Calculated properties

## Sr2Ga2F10·H2O in Cmce
r²SCAN results
abs(CQ) for H: 0.218 MHz
highest-frequency H NQR line: 0.171 MHz